DFT results

DFT (PBE) run on tetragonal Mn-Zn-In compound Mn3Zn2In in P4/mmm finished: total magnetic moment per atom = 1.50 Bohr magnetons per atom